ordered In0.8Ga0.2P in I-4, #82, neutral vacant indium site (Vac_In), 30-site supercell, all Δμ = 0 relative to the elemental phases | DFT (PBEsol) (remark: doubtful) | defect formation energy 4.28 eV
Ca2Rh4InSb3 in C222, #21, lead dopant on an antimony site (Pb_Sb) (4-fold site), 1 out of 9 | HSE12s | mean density of states in a window of roughly ±0.4 eV centred on E_F 0.470 states/eV per atom
InBiSe2(11-20) slab in R3m, #160, 4.2-Å-thick slab | DFT (r2SCAN) | surface formation energy 0.23 J/m2
GaAl2BP4(11-20) slab in P3m1, #156, 7.4-Å-thick slab | hybrid DFT (HSE06) | surface formation energy 0.59 J/m2
SrRhO6I in P312, #149 | hybrid DFT (HSE06) | length of lattice vector a 5.183 Å | lattice parameter c 5.394 Å | ρ_calc 5.472 g/cm^3 | mean NN distance 1.973 Å | minimum interatomic distance 1.888 Å
PdPb2(100) slab in I4/mcm, #140, 6.9-Å-thick slab | DFT (r2SCAN) | surface formation energy 0.44 J/m2
NdSc3O8 in Cm, #8 | GAM | net spin moment 0.25 μ_B/atom
Hf3Zn2In in P4/mmm, #123 | DFT (PBEsol) | length of lattice vector a 3.009 Å | lattice parameter c 12.22 Å | ρ_calc 11.72 g/cm^3 | mean NN distance 2.867 Å | mean interatomic distance between indium and its 12 nearest neighbouring atoms 3.102 Å